Calculated properties

At the optB88-vdW//r2SCAN+rVV10 level, the reaction C5H9O2* + H* → tBuCOOH at a full inhibitor layer of pivalic acid (bound by tBuCOOH + OH* → C5H9O2* + H2O; 3.3 per nm²) on amorphous HfO$_{2}$ with 6.7 OH per 100 Å² of surface (1.19 nm² supercell) (remark: r2SCAN+rVV10 missed its lab check on layers' densities and losses; one patch of a glass that a learned potential made) shows a reaction energy including product desorption of 2.46 eV.
At the r2SCAN+rVV10 level, an Al atom (bonded to 3 C, and to N of the surface) of intact adsorbed AlEt3 on (0001) surface of β-Si$_{3}$N$_{4}$ with NH$_{2}$ and NH coverages of 6.0 and 6.0 nm⁻² (adsorbate coverage of 0.67 per nm²) shows a shortest Al–C bond length of 1.99 Å, a largest bond length d(Al–C) of 2.00 Å, an Al–N(surf) bond length of 2.03 Å and a height relative to the topmost heavy atom of the surface before adsorption of 2.0 Å.
At the r2SCAN+rVV10 level, MeSO3H adsorbed on α-cristobalite SiO2(101) with 4.9 single silanols per nm² (coverage 0.61 per nm², intact) shows a surface distortion energy of 0.26 eV, an adsorbate distortion energy of 0.13 eV, an E$_{int}$ between the deformed adsorbate and surface of -1.39 eV and a nonlocal dispersion contribution to the adsorption energy of -0.22 eV.
According to RPBE//rev-vdW-DF2, the reaction SiI3N(CH3)2* → N(CH3)2* + SiI3* on Si-terminated C49-TiSi2(021) (axes a < c < b) (remark: only an estimate, as no saddle converged) has a TS energy vs. gas-phase reactant of 1.95 eV.
At the r2SCAN+rVV10 level, rutile TiO2 with 1 Al for Ti and 1 F for O in 8 formula units (lowest arrangement found, (110) film at +2% biaxial strain, space group P1, the ideal rutile cell's axes a ≤ b) (remark: not checked against measurements) shows a unit-cell dimension a of 4.590 Å, a cell parameter along the b axis of 4.594 Å, a unit cell parameter c of 3.002 Å, a volume per formula unit of 31.65 Å³ and a max(abs(α − 90°), abs(β − 90°), abs(γ − 90°)) of 0.9 °.
According to B3LYP-D4/C-PCM, the aqueous cleavage of the Si-O bond of Si(OH)2F-OSiH3 (a cluster model of SiO2) by water (helped by F⁻) (3 further explicit waters, etchant at 1 mol/L, associative path) (remark: this method missed its lab check) has a Gibbs free energy increase at 25 °C between the two points that define the ωB97M-V barrier of 48.5 kJ/mol.
At the scalar-relativistic PBE0 level, an isolated Be⁰–P⁰ atom pair (lowest-energy state found, with respect to the isolated atoms) (remark: not checked against measurements) shows a pair potential V(r) at r = 0.3 Å of 698.1 eV, a pair potential V(r) at r = 0.35 Å of 497.7 eV, a pair potential V(r) at r = 0.4 Å of 359.6 eV, a pair potential V(r) at r = 0.45 Å of 263.4 eV, a pair potential V(r) at r = 0.5 Å of 196.0 eV and a pair potential V(r) at r = 0.6 Å of 114.0 eV.
According to CCSD(T)//ωB97X-D3(BJ), the gas-phase dissociative electron attachment e⁻ + GaMeI → GaI⁻ + CH3 (remark: not checked against measurements) has a thermochemical threshold at 0 K of 0.40 eV.
At the HSE06 level, the F$_{\mathrm{C}}$ defect in 4H-SiC (C k-site, spin moment 0 μB at q = +3, 1 μB at q = +2, not the ground-state structure at q = +3 but a metastable one) (remark: one charge is never the lowest (negative U)) shows a (3+/2+) CTL above the VBM of 1.20 eV and a (3+/2+) CTL below the CBM of 1.94 eV.
According to TASK on r2SCAN+rVV10 geometries, a shorted capacitor of wurtzite Al0.67Sc0.33N (0001) between N-ended TiN(111) electrodes (8 cation planes thick, ordered alloy with zigzag chains of the rarer cation, rock-salt TiN strained to fit the film, abrupt single-domain model) (remark: the same calculation in HSE06 missed its lab check; the electrode is strained by up to 5.6%) has an electron SBH at the interface on the tail side of the polarization vector of 3.01 eV, an E$_{C}$ − E$_{F}$ at the interface that the polarisation points towards of 3.09 eV, a hole SBH at the interface on the tail side of the polarization vector of 0.91 eV and a hole Schottky barrier height with polarization pointing toward the interface of 0.83 eV.
At the LAK on r2SCAN geometries level, an O atom (bonded to 2 Ga and 1 Zn; 3.44 Å from the defect) at interstitial H (charge +1; as a hydroxyl; nearest metals Ga at 2.3 Å, Ga at 2.5 Å, In at 3.2 Å, Ga at 3.4 Å and In at 3.5 Å) in InGaZnO$_{4}$ (amorphous, quench rate = 270 K/ps) (remark: such values missed their lab check; a learned potential made the glass; includes a lasting rearrangement of the glass) shows a ¹⁷O quadrupole coupling C_Q (eQV_zz/h) of -4.04 MHz.
At the transition-state theory on optB88-vdW//r2SCAN+rVV10 level, the reaction Ru(tmm)(CO)3 → C7H5O3Ru* + H* (by C-H scission; Ru(tmm)(CO)3 = tricarbonyl(trimethylenemethane)ruthenium) at a full inhibitor layer of 1-hexyne (bound by BuCCH → C6H9* + ½ H2; 6.3 per nm²) on bare Ru(0001) (1.57 nm² cell, gas at 10 Pa) (remark: not checked against measurements; a structure isn't fully relaxed; from a constrained structure, not a true saddle; with estimated vibrations) shows a log10 k$_{fwd}$ (k$_{fwd}$ in s⁻¹, adsorbed reactant) at 250 °C of -62.1.
According to RPBE on r2SCAN+rVV10 geometries, Ni single atom + V_S(top) in free-standing 1T-TiS$_{2}$ monolayer (remark: the same calculation in r2SCAN+rVV10 missed its lab check) has a depth of the deepest binding site below the free-atom energy (positive if bound) of 4.04 eV, an energy at the penetration transition state, referenced to the free atom of -2.38 eV, an energy change from an adatom on the pristine sheet to the most stable site of -0.05 eV and a transition-state energy for passing through the sheet, relative to an adatom on the pristine sheet of 1.62 eV.
According to r2SCAN, H_i near the m-HfO$_{2}$(001)/a-SiO$_{2}$ interface (6.3 Å into the amorphous SiO2 from interface 1, bonded to 1 O at charge +1, bonded to 1 Si at charge -1, Fermi level at the VBM of monoclinic HfO2, against H2 molecules) (remark: one site in one model; not checked against measurements) has an E^f (q = +1) of -1.43 eV and an E^f (q = 0) of 2.27 eV.
According to a collision-limit estimate on r2SCAN-D4//PBE0-D3(BJ), the gas-phase reaction [InMeCl2]2 → 2 InMeCl2 (remark: not checked against measurements) has a log10 of an upper bound on the high-pressure rate constant in s⁻¹ at 200 °C of 3.6, a log10 of an upper bound on the high-pressure rate constant in s⁻¹ at 300 °C of 6.2 and a log10 of an upper bound on the high-pressure rate constant in s⁻¹ at 400 °C of 8.0.
According to PBEsol on r2SCAN geometries, the Si$_{\mathrm{i}}$ defect in NbN (P$\bar{6}$m2) (remark: not checked against measurements) has an impurity formation energy of Si with μ_Si = E$_{bulk}$(Si) of 8.11 eV.
According to r2SCAN with semicore states, an In atom (bonded to 5 O at 2.11 to 2.21 Å) in In-Ga-Zn oxide (amorphous, 10:1:1 metal atomic ratio) (pristine structure from quench run 4) (remark: such values missed their lab check, which had only other elements; a learned potential made the glass; the sign means little, as η is near 1) has a ¹¹⁵In nuclear quadrupole coupling constant (C_Q) of 270 MHz.
At the r2SCAN+rVV10 level, a free-standing (001) film of 8 cation layers cut from rutile (P42/mnm) SnO2 (bare) (remark: not checked against measurements) shows a surface energy γ (mean of both faces) of 2.34 J/m², a relative energy with respect to the bulk rutile phase (P42/mnm) of 821.6 meV per cation and a magnitude of the vacuum-level step across the film of 0.00 eV.
At the DD-PBE0 on HSE06 geometries level, a B$_{\mathrm{Si}}$-Mn$_{\mathrm{i}}$ pair in c-Si (charge +1, spin 5/2, about C3v symmetry, nucleus: Si with 4 Si at 2.35 to 2.36 Å, 4.84 Å from the atom with the most spin, mean of 3 alike) (remark: the isotropic part lacks core polarization) shows a ²⁹Si Fermi contact term of -3.14 MHz and a silicon-29 dipolar hyperfine coupling constant (A∥ − A$_{iso}$)/2 of -0.88 MHz.
According to LAK on r2SCAN geometries, a Zn atom (bonded to 5 O; 2.72 Å from the defect) at interstitial H (charge +1; as a hydroxyl; nearest metals Ga at 2.3 Å, Zn at 2.4 Å, Ga at 2.5 Å, Zn at 2.7 Å and Ga at 2.9 Å) in In-Ga-Zn oxide (amorphous, 1:2:1 metal atomic ratio) (remark: such values missed their lab check; a learned potential made the glass) has a ⁶⁷Zn quadrupolar coupling constant C_Q of 30.1 MHz.
At the scalar-relativistic MP2 level, an isolated pair of neutral Xe and Bi atoms (lowest electronic state found, spin-unrestricted) (remark: unlike r2SCAN's) shows a N$_{α}$ − N$_{β}$ at R = 0.9 Å of 3.
According to r2SCAN, an In atom (neighbours O at 2.07, 2.12, 2.23 and 2.31 Å; H at 1.83 Å; nearest metal Zn at 3.17 Å; 1.83 Å from the defect) at an O vacancy holding one H (charge +1; as H on metal; the missing O was bonded to 3 In; nearest metals In at 2.1 Å, In at 2.1 Å, In at 2.6 Å, In at 3.3 Å and Zn at 3.5 Å) in In-Ga-Zn oxide (amorphous, 2:1:2 metal atomic ratio) (remark: such values missed their lab check, which had only other elements; a learned potential made the glass) has a ¹¹⁵In nuclear quadrupole coupling constant (C_Q) of 224 MHz and a quadrupolar asymmetry of 0.76.
According to rev-vdW-DF2 on r2SCAN+rVV10 geometries, one Xe atom in amorphous SiOCN with 11% H (modelled as Si40O40N18C10H14) (at one cell's lowest site, centred 2.84 Å from the nearest atom of the undisturbed glass, closest contact Xe to H 2.87 Å) (remark: not checked against measurements; the glass is a bond-switching model) has a ΔE$_{sol}$ (free gas → dissolved state, negative if exothermic) of -0.34 eV.
At the HSE06 level, LuPd$_{2}$Ge (Pnma) (r2SCAN-relaxed structure, c < b < a) shows an average Fermi velocity of 5.07 ×10⁵ m/s.